* CdTe, W_Cd defect, 1 in 16: CAM-B3LYP (remark: doubtful) calculated widest DOS gap near the Fermi level EF 2.252 eV [expt.: undoped CdTe (sphalerite, F-43m): band gap 1.5 eV (at Γ)]